Computed values

Task: estimate the PBEsol result for Ta substituting for Ni in B2 NiAl (substitution level 1/16).
Answer: electronic density of states near the Fermi level (within about 0.4 eV) 0.534 states/eV per atom